Computed values

gas-phase ion-pair formation e⁻ + Se(NH2)(OtBu) → Se(OtBu)⁺ + NH2⁻ + e⁻ | B2GP-PLYP-D3(BJ)//ωB97X-D3(BJ) (remark: not checked against measurements) | thermochemical reaction threshold ΔE(0 K): 9.95 eV
adsorbate-free Co(0001), F atom (in F5W; bonded to W) of the adsorbed product of the step WF6 → WF5* + F*, coverage 1.19 per nm² | r2SCAN ΔSCF on r2SCAN+rVV10 geometries (remark: not checked against measurements; the product may have lower forms) | F 1s BE shift (after adding the work function of the surface without adsorbates, reference: F attached to W in WF$_{6}$ vapor): -4.13 eV | F 1s BE shift, initial-state part (adsorbate-free surface WF added, reference: F bonded to W in gas-phase WF$_{6}$): -1.48 eV | F 1s BE shift due to final-state effects, referenced to F bound to W in WF$_{6}$ vapor (WF of the adsorbate-free surface added to the BE): -2.65 eV
θ-Al$_{2}$O$_{3}$, defect pair of O-site F and O-site F, in its lowest form at each charge | HSE06 (remark: the supercell may bias an open shell's anisotropy; not checked against measurements) | (0/-1) charge transition level above the VBM at -1.5% hydrostatic volume change: 6.233 eV | (0/-1) charge transition level above the VBM at +1.5% hydrostatic volume change: 6.121 eV | defect level E(0/-1) − E$_{v}$, (001) biaxial strain of -2%: 6.061 eV | defect level E(0/-1) − E$_{v}$, (001) biaxial strain of +2%: 6.290 eV | Fermi level above E$_{V}$ at which the stable charge state changes between 0 and -1, at -1% strain under uniaxial stress along [100]: 6.184 eV | Fermi level above E$_{V}$ at which the stable charge state changes between 0 and -1, at +1% strain under uniaxial stress along [100]: 6.164 eV
HfO2 (Pca21), Sc on Hf's site next to Ta on Hf's site, charge +1, spin 1/2, about C1 symmetry, nucleus: Hf with 7 O at 2.03 to 2.26 Å, 2.24 Å from the atom with the most spin | r2SCAN on HSE06 geometries (remark: the electron may be partly the host's own; the isotropic part lacks core polarization) | isotropic hyperfine coupling constant of ¹⁷⁷Hf: -14.2 MHz | axial part (A∥ − A$_{iso}$)/2 of the ¹⁷⁷Hf hyperfine tensor: 0.23 MHz
alpha-GaN, defect pair of Ga-site Li and Ga-site B, charge -2, C1 symmetry, local vibrational mode: the 2nd highest of 8 found about its light atoms | r2SCAN (remark: further local modes may be missing; may lie within the host's longitudinal optical band) | isotopic shift Δν in the harmonic approximation (¹⁰B relative to ¹¹B at the B atom of the defect): 10.0 cm-1 | Δω$_{harm}$ (¹⁴N → ¹⁵N at an N site 1.55 Å from the defect B): -6.1 cm-1
amorphous In-Ga mixed oxide with a molar In-to-Ga ratio of 2:1, O atom (bonded to 2 In and 1 Ga at 1.90 to 2.14 Å), defect-free, quenched sample 5 | r2SCAN (remark: such values missed their lab check; a learned potential made the glass) | ¹⁷O quadrupole coupling constant (C_Q): 5.62 MHz | asymmetry η$_{Q}$ of the quadrupole coupling tensor: 0.36
aqueous-phase scission by HF of the In–O linkage in the [In(OH)$_{3}$–OSi(OH)$_{3}$]⁻ cluster representing a silicate of indium, 3 further explicit waters, etchant at 1 mol/L, a path on which the metal first binds the new group | r2SCAN-D4/SMD//B3LYP-D4 (remark: this method missed its lab check; includes the metal's uptake of water; the metal may hold too few waters; forms with a further bridge, which can be much lower, were left out) | G$_{rel}$ of the 1st TS (forming In–F bond, 25 °C, zero at separated reactants): -25.7 kJ/mol | Gibbs energy ΔG at 25 °C of transition state 2 (2 hydrogen transfers) referenced to infinitely separated reactants: -31.8 kJ/mol | ΔG(TS3, In–O cleavage) vs. separated reactants at 25 °C: -24.2 kJ/mol
zinc-blende Si$_{0.5}$Ge$_{0.5}$ (F$\bar{4}$3m, #216), Si-site Hg, an ordered alloy, charge 0, spin 1, about C3v symmetry, nucleus: Ge with 3 Si at 2.37 Å and 1 Hg at 2.49 Å, 4.23 Å from the atom with the most spin | HSE06 (remark: the ground state is unsure) | integrated spin magnetization in the atom's Voronoi volume: 0.006 electrons | integrated s spin density inside the atomic PAW sphere: -0.003 electrons | d contribution to the site's PAW-sphere spin magnetisation: 0.005 electrons